- (-111)-oriented monoclinic HfO2 after surface hydroxylation (2.3 × 10¹⁴ terminal and 2.3 × 10¹⁴ bridging OH groups/cm²), surface Hf atom (bonded to 7 O; 1.9 Å below the adsorbate-free surface's top heavy atom) beside reacted F2 (split into 2 × F (on Hf)), surface coverage 0.76 nm⁻²: HSE06 ΔSCF on r2SCAN+rVV10 geometries (remark: its lab check passed, but had no case like this; its calibration, in a metal, may not carry over; other products may be lower; less sure for a transition metal in a compound) core-level Hf 4f7/2 binding energy (from the vacuum level of the adsorbate-free surface, calibrated to one measured line) 21.60 eV